Computed values

| formula | system | functional | remark | result |
|---|---|---|---|---|
| α-cristobalite SiO2(101) surface with 4.9 single silanol groups per nm² | O atom (in C4H13N2O3Si; bonded to H and O; accepting an H bond from O, donating an H bond to O) of the adsorbed product of the step O-SiH(NMe2)2* + O3 → O-SiH(NMe2)(NMeCH2-OOOH)* (earlier: SiH(NMe2)3 binds at O-H and loses NMe2 as HNMe2), coverage 0.61 per nm² | HSE06 ΔSCF on r2SCAN+rVV10 geometries | its lab check passed, but had no case like this; the product may have lower forms; less sure, as electrons probably drifted into a level that the hole pulls down | O 1s core-level binding energy (CLBE, from the surface's pre-adsorption vacuum level, aligned to one measured peak) 539.58 eV; O 1s BE shift from the substrate signal 1.62 eV |
| clean Al(111) surface | O atom (in CO; bonded to C; one of 2 alike) of the adsorbed product of the step W(CO)5* → W(CO)4* + CO* (earlier: W(CO)6 dissociates at its bond to CO), coverage 0.91 per nm² | PBEsol ΔSCF on r2SCAN+rVV10 geometries | its lab check passed, but had no case like this; the product may have lower forms | BE(O 1s) relative to the Fermi edge with single-line experimental calibration 532.57 eV |